Q: What does transition-state theory on ωB97M-V//PBE0-D3(BJ) give for the gas-phase reaction Sn(OiPr)4 + H2O → Sn(OH)(OiPr)3 + iPrOH (remark: not checked against measurements; the saddle lies below the separated products; the reactants first form a complex; the barrier from the reactants' complex may be much higher)?
A: The lg(k′/s⁻¹) at 200 °C and 100 Pa coreactant partial pressure, pseudo-first-order is 3.2, the lg(k′/s⁻¹) at 300 °C and 100 Pa coreactant partial pressure, pseudo-first-order is 3.1 and the lg(k′/s⁻¹) at 400 °C and 100 Pa coreactant partial pressure, pseudo-first-order is 3.1.

Task: estimate the transition-state theory on ωB97M(2)//PBE0-D3(BJ) result for the gas-phase reaction WCl6 + H2O → WCl5(OH) + HCl (remark: not checked against measurements; the barrier from the reactants' complex may be much higher).
Answer: lg(k′/s⁻¹) at 200 °C and 100 Pa coreactant partial pressure, pseudo-first-order -6.3, lg(k′/s⁻¹) at 300 °C and 100 Pa coreactant partial pressure, pseudo-first-order -4.6 and lg(k′/s⁻¹) at 400 °C and 100 Pa coreactant partial pressure, pseudo-first-order -3.4

Task: estimate the transition-state theory on ωB97M(2)//PBE0-D3(BJ) result for the gas-phase reaction Rh(C5Me5)(cod) + H2 → RhH(cod) + C5Me5H (cod: 1,5-cyclooctadiene) (remark: not checked against measurements; the saddle lies below the separated products; far from the other functionals; oxidative addition wasn't searched).
Answer: lg(k′/s⁻¹) at 200 °C and 100 Pa coreactant partial pressure, pseudo-first-order -17.8, lg(k′/s⁻¹) at 300 °C and 100 Pa coreactant partial pressure, pseudo-first-order -14.1 and lg(k′/s⁻¹) at 400 °C and 100 Pa coreactant partial pressure, pseudo-first-order -11.5

Task: estimate the transition-state theory on PBE0-D3(BJ) result for the gas-phase reaction Te(NEtMe)2 + H2O → Te(NEtMe)(OH) + HNEtMe (remark: not checked against measurements; the barrier from the reactants' complex may be much higher).
Answer: lg(k′/s⁻¹) at 200 °C and 100 Pa coreactant partial pressure, pseudo-first-order -0.8, lg(k′/s⁻¹) at 300 °C and 100 Pa coreactant partial pressure, pseudo-first-order -0.3 and lg(k′/s⁻¹) at 400 °C and 100 Pa coreactant partial pressure, pseudo-first-order 0.1